Computed values

crystal	space group	theory	remark	energy of formation [eV per atom]
Cr₂FeRuV₁₂	I4/mmm	DFT-PBEsol	-	-0.15
MnPt₂Zn₈	Immm	SOGGA	not the ground state; doubtful: it includes the strain energy of another functional's geometry	-0.22